| crystal | case | functional | remark | relative enthalpy ΔH at 298 K (isolated reactants taken as zero) [kJ mol⁻¹] |
|---|---|---|---|---|
| an intermediate of the gas-phase silylation Rh(acac)(cod) + SiH4 → Rh(SiH3)(cod) + Hacac | singlet, whose only reacting bonds are the old Rh-O and the new Rh-Si; Hacac: acetylacetone (enol), acac: acetylacetonate, cod: 1,5-cyclooctadiene | PW6B95-D3(BJ)//ωB97X-D3(BJ) | not checked against measurements | 24.2 |
| pre-reactive complex of the abstraction RhCl(CO)₂ + CH₃ → Rh(CO)₂ + CH₃Cl in the gas phase | spin doublet | ωB97M-V//ωB97X-D3(BJ) | not checked against measurements | -123.2 |
| reactant complex of the gas-phase oxidative addition Ru(tmm)(CO)2 + CH3OH → RuH(CH3O)(tmm)(CO)2 | singlet; tmm: trimethylenemethane | ωB97M-V//ωB97X-D3(BJ) | not checked against measurements | -80.0 |
| product complex for the gas-phase ligand-exchange reaction AlF₃ + Al(CH₃)₃ → Al(CH₃)F₂ + Al(CH₃)₂F | total electron spin 0 | r2SCAN-D4//ωB97X-D3(BJ) | not checked against measurements | -233.6 |
| reactant complex of the gas-phase oxidative addition Rh(Me-amd)(CO) + H2O → RhH(Me-amd)(OH)(CO) | singlet; Me-amd: N,N'-dimethylacetamidinate | PW6B95-D3(BJ)//ωB97X-D3(BJ) | not checked against measurements | -76.0 |
| reactant-complex minimum on the gas-phase potential energy surface for Al(CH₃)₃ + Si(OH)(NH₂)₃ → Al(OSi(NH₂)₃)(CH₃)₂ + CH₄ | singlet; second reactant: a molecular model of a silanol on nitride; surface modeled: silicon nitride | r2SCAN-D4//ωB97X-D3(BJ) | not checked against measurements | -111.8 |
| intermediate of the gas-phase silylation Rh(C2H4)2(acac) + Si2H6 → Rh(C2H4)2(SiH3) + SiH3OC(CH3)(CHC(CH3)(O)) | singlet, whose only reacting bonds are the old Rh-O and the new Rh-Si; acac: acetylacetonate | PBE0-D3(BJ)//ωB97X-D3(BJ) | not checked against measurements | -43.2 |
| reactant complex of the gas-phase reaction Hf(CH3O)(MeCp)2(CH3) + SiH3NHSiH3 → Hf(N(SiH3)2)(MeCp)2(CH3) + CH3OH | singlet; second reactant: a molecular model of an imide bridge; surface modeled: silicon nitride | r2SCAN-D4//ωB97X-D3(BJ) | not checked against measurements | -29.5 |
| pre-reaction complex of the gas-phase protolysis WOCl₄ + CH₃OH → WO(CH₃O)Cl₃ + HCl | total electron spin 0 | PW6B95-D3(BJ)//ωB97X-D3(BJ) | not checked against measurements | -69.4 |
| product adduct of MoHF₅ and SiF(NH₂)₃ resulting from the gas-phase reaction between MoF₆ and SiH(NH₂)₃ | singlet; second reactant: a molecular model of a hydride on nitride; surface modeled: silicon nitride | ωB97M-V//ωB97X-D3(BJ) | not checked against measurements | -152.6 |
| reactant complex of the gas-phase ligand exchange Ru(EtCp)(dmpd) + AlH3 → RuH(dmpd) + AlH2(EtCp) | singlet; dmpd: 2,4-dimethylpentadienyl | r2SCAN-D4//ωB97X-D3(BJ) | not checked against measurements | -81.1 |
| the product complex of the gas-phase ligand exchange IrF6 + TiCl4 → IrClF5 + TiCl3F | quartet | PW6B95-D3(BJ)//ωB97X-D3(BJ) | not checked against measurements; strong spin-orbit coupling is left out | -87.7 |